Calculated properties

[LAK on r2SCAN geometries] amorphous oxide of Ga and Zn in the atomic ratio 1:2, O atom (bonded to 1 Ga and 2 Zn; 3.46 Å from the defect) at an O vacancy holding one H (charge +1; as H on metal; the missing O was bonded to 4 Zn; nearest metals Zn at 1.7 Å, Zn at 2.0 Å, Zn at 2.2 Å, Zn at 2.7 Å and Zn at 3.2 Å) (remark: such values missed their lab check; a learned potential made the glass): electric quadrupole coupling constant C_Q of the O-17 nucleus = 5.13 MHz